Calculated properties

We ran RPBE//rev-vdW-DF2 on Ta(NH)F4* → TaF4* + NH* on the N-terminated ε-TaN(10-11) surface (remark: this method puts whole depositions too far uphill) and found that its reaction energy for separately adsorbed reactants and products is -0.39 eV.